Simulation summary

We ran GGA-PBE on O3-type FeNaO₂(112̄0) surface (7.6 Å film) (remark: not the ground state) and found that its work function is 3.36 eV.
We ran GGA-PBEsol on Cd₄S₂Se₃Zn(1 0 0) surface (space group Imm2, No. 44) (6.2 Å film) and found that its mean distance to the nearest neighbour is 2.447 Å, its distance between the film's outermost nuclei is 4.666 Å and its shortest distance between two atoms is 2.249 Å.